At the HSE level, monoclinic LuB<sub>3</sub>O<sub>6</sub> in Cc shows a calculated E<sub>gap</sub> of 7.0 eV.
At the HSE06+D3 level, Be3I4Br2 in Pna21 shows a calculated E<sub>gap</sub> of 4.9 eV.
At the HSE level, orthorhombic calcium mercury arsenide (Ca<sub>2</sub>HgAs<sub>2</sub>) in Cmc2<sub>1</sub> shows a calculated E<sub>gap</sub> of 0.9 eV.
At the HSE level, cubic SnGa<sub>4</sub>Zn<sub>6</sub>Rb<sub>4</sub>Sb<sub>12</sub> in I-43m shows a calculated E<sub>gap</sub> of 1.3 eV.